First-principles data

VPt3 [Pm-3m], Al substituting for Pt, 1 in 24 by GGA-PBEsol → density of states within about 0.4 eV of the Fermi level 0.966 states/eV per atom, spin polarisation near the Fermi level 71.40 %, net spin moment of the cell 11.99 μB, largest spin moment on one atom 1.577 μB
HfNi2Si2 [I4/mmm], Mo substituting for Ni, 1 in 10 by r²SCAN → substitution energy 1.97 eV
purple plague (AuAl<sub>2</sub>), substitutional Sn on the Al site, site fraction 1/16 by GGA-PBEsol → substitution energy 0.69 eV
Ir-Sn compound IrSn<sub>4</sub> [P4/nbm, tetragonal], (100) slab, 6.3 Å thin film by r²SCAN (remark: doubtful) → surface energy 0.59 J/m2
CuC<sub>4</sub>N<sub>2</sub>H<sub>4</sub>Cl<sub>2</sub>, neutral C-on-N antisite defect in a sheet, cell size N<sub>atoms</sub> = 26 by HSE → ionization potential 7.01 eV
Ti5Al2CN2 [R-3m], neutral N-on-C antisite, 40-atom cell, from the pure elements by GGA-PBEsol → formation energy -2.25 eV
VBiO3 [Pnma], (100) surface, 8.4 Å film by r²SCAN+rVV10 → surface energy 1.22 J/m2
FrCrSe<sub>2</sub> (francium chromium selenide) [R-3m, rhombohedral] by LAK → electron effective mass 0.40 m_e
TaSiC<sub>2</sub> [Cm, monoclinic], (010) slab, 8.1 Å thin film by HSEsol → work function 3.97 eV
MgCd<sub>3</sub>S<sub>2</sub>Se<sub>2</sub> [Amm2, orthorhombic], neutral Se-on-S antisite defect (next to 4 Cd), cell size N<sub>atoms</sub> = 32 by HSE → theoretical widest gap near the Fermi level 2.095 eV, theoretical gap between filled and empty levels 2.095 eV
ordered CuAlTe0.5Se0.5S [No. 1] by r²SCAN → mean distance from Te to its 4 nearest neighbours 2.564 Å
Hf<sub>2</sub>Sb (hafnium antimonide) [I4/mmm, tetragonal] by r²SCAN → density of states within about 0.2 eV of the Fermi level 0.790 states/eV per atom, mean Fermi velocity 3.154 10⁵ m/s
Zn<sub>8</sub>S<sub>3</sub>Se<sub>2</sub>Te<sub>3</sub> [Pm, monoclinic] by r²SCAN → lattice constant a 7.015 Å, lattice constant b 4.063 Å, lattice constant c 13.45 Å
Zr-Ni-Ag compound ZrNi<sub>4</sub>Ag [F-43m, cubic], substitutional Au on the Ag site, site fraction 1/4 by AM05 → density of states within about 0.4 eV of the Fermi level 0.781 states/eV per atom
Ta-Ru-Au compound TaRuAu [I4mm, tetragonal] by MACE-MPA-0 (machine-learned potential) → formation energy -0.19 eV/atom
LaCuS2 [P21/c], Te substituting for S (3-fold site), 1 in 16 by r²SCAN → substitution energy 1.15 eV